Task: estimate the r2SCAN meta-GGA result for cubic boron antimonide.
Answer: hole effective mass m_h* harmonically averaged over directions 0.193 m₀